First-principles data

We ran ωB97X-D3(BJ) on the gas-phase ligand exchange RuCl2(CO)3 + Zn(C2H5)2 → Ru(C2H5)Cl(CO)3 + Zn(C2H5)Cl and found that its Ru–Cl interatomic distance for the bond that reacts in the first reactant is 2.31 angstrom, its Ru–Cl Mayer bond order in the first reactant (reacting bond) is 0.95, its Hirshfeld atomic charge on ruthenium in reactant 1 is 0.39 e, its R_Zn–C (reacting bond in reactant 2) is 1.96 angstrom, its Mayer bond order of the reacting Zn-C bond in the second reactant is 0.97 and its Zn Hirshfeld charge (reactant 2) is 0.48 e.
When the elementary step CO2* → CO* + O* at the Hf/N-terminated (100) surface of HfN is calculated with harmonic transition-state theory on optB88-vdW//rev-vdW-DF2 (remark: the same calculation in rev-vdW-DF2 missed its lab check on barriers), the log10(k_f/s⁻¹) at 200 °C is 11.4, the log10(k_f/s⁻¹) at 300 °C is 11.9, the log10(k_f/s⁻¹) at 400 °C is 12.2, the log10(k_rev/s⁻¹) at 300 °C, per site at unit coverages is 9.7 and the log10 of the reactive sticking probability at 300 °C is 0.0.
When the reaction SbH3(g) → SbH2* + H* (dissociative adsorption; SbH2 goes to the Ga atom and H to the As atom) at two bonded surface atoms (bare Ga and bare As) on clean (110) surface of GaAs (surface cell area 1.35 nm²) is calculated with RPBE//r2SCAN+rVV10 (remark: not checked against measurements), the ΔE_ads before reaction (negative if bound) is -0.02 eV, the reaction energy with the separated reactants as the zero of energy, to the product is 0.24 eV and the reaction energy ΔE, separated reactants → product, at the most favorable site found is -0.25 eV.
We ran ωB97M-V/C-PCM//B3LYP-D4 on the aqueous cleavage of the Si-O bond of Si(OH)3-OAs(OH)2 (a cluster model of arsenic-doped oxide) by HF with H3PO4 (associative route in 1 M pre-associated etchant with 3 extra explicit solvent waters) (remark: this method missed its lab check) and found that its largest free energy barrier at 25 °C measured from the reactants or any preceding minimum is 53.9 kJ mol⁻¹ and its log10 of the Eyring rate constant per bond (s⁻¹) at 25 °C and 1 M preassociated etchant is 3.4.
When an As atom (bonded to 3 H, and to Ge of the surface) of intact adsorbed AsH3 on p(2×2) asymmetric-dimer reconstruction of clean Ge(100) (surface coverage 0.78 nm⁻²) is calculated with r2SCAN ΔSCF on r2SCAN+rVV10 geometries (remark: not checked against measurements; at best metastable, as a reacted form is lower), the As 3d5/2 binding energy shift relative to As bonded to 3 H in gas-phase AsH3 is -0.69 eV, the As 3d5/2 XPS shift due to initial-state effects, relative to As with 3 bonded H neighbors in AsH3 vapor is 2.16 eV and the As 3d5/2 final-state shift (screening part only) vs. As bonded to 3 H in AsH3(g) is -2.85 eV.
We ran ωB97X-D3(BJ) on gaseous NbCl5(thf) (name: pentachloro(tetrahydrofuran)niobium) and found that its charge on the Nb atom from Hirshfeld population analysis (HPA) is 0.72 e, its Hirshfeld q_min(Cl) is -0.21 e, its most positive Hirshfeld charge on a single Cl atom is -0.13 e and its HPA charge on the THF ligand is 0.22 e.
We ran r2SCAN on the recoil ejection of Cl from the surface of GaN(0001) covered with ¾ Cl per top-layer Ga (outermost Cl atom with 1 Cl-Ga bond to the surface, recoil along the outward surface normal, 1.05 nm² cell, 0 K) (remark: not checked against measurements) and found that its E_removal (neutral Cl to infinite separation, unrelaxed) is 4.27 eV.
When the N_O-Li_i associate in baddeleyite-type hafnia (charge -1, spin 1/2, on the O site with 4 Hf at a mean 2.20 Å, about C1 symmetry, nucleus: Hf with 7 O at 2.11 to 2.26 Å and 1 Li at 2.80 Å, with the most spin) is calculated with PBEsol on HSE06 geometries (remark: hardly checked against measurements for such a metal; this charge is never the stable one; the orbital term is left out, and may be large; the isotropic part lacks core polarization), the ¹⁷⁷Hf Fermi contact hyperfine interaction is -9.33 MHz and the dipolar ¹⁷⁷Hf hyperfine coupling constant T (A∥ = a_iso + 2T) is 6.04 MHz.
We ran HSE06 on Ir_i in alpha-quartz silica in P3_221 (charge 0, spin 1/2, about C1 symmetry, nucleus: O with 2 Si at 1.63 to 2.03 Å and 1 Ir at 1.97 Å, 1.97 Å from the atom with the most spin) (remark: the sign means little, as η is near 1) and found that its ¹⁷O nuclear quadrupole coupling e²Qq/h is 5.29 MHz and its quadrupole asymmetry parameter is 0.94.
When an extra iridium atom in compacted amorphous SiO2 (defect charge +1, E_F at mid-gap, mean over cells (lowest-energy site in each)) is calculated with HSE06 on r2SCAN geometries (remark: not checked against measurements; the glass is a bond-switching model), the formation energy with μ_Ir set to the energy of an isolated Ir atom is -1.11 eV.
When the first transition state in the aqueous cleavage of the Si-O bond of SiF3-OAl(OH)2(H2O) (a cluster model of a silicate of Al) by F⁻ (3 further explicit waters, etchant at 1 mol/L, associative path; at this point: Si-F forms) is calculated with B3LYP-D4/C-PCM, the interatomic distance r(Si-O) for the bond to the departing group is 1.576 angstrom, the imaginary-mode frequency ν_i (magnitude) is 144 cm⁻¹, the Si-F distance (forming bond) is 2.323 angstrom and the angle between the incoming and leaving groups at the reaction center is 85 degrees.
When the Ti_In-V_In associate in c-indium(III) oxide (at In sites with 6 O neighbors (average 2.18 Å) and 6 O neighbors (average 2.19 Å), spin moment 2 μB in the +2 charge state and 1 μB in the +1 charge state) is calculated with DD-r2SCAN + one-dimensional multiphonon theory with HSE06 coupling (remark: the same atoms are lower as another defect; other routes probably dominate; such values missed their lab check badly, and real capture can be far faster), the electron capture cross section by direct multiphonon emission at 300 K for the defect in charge state +2 is 1.2e-17 cm².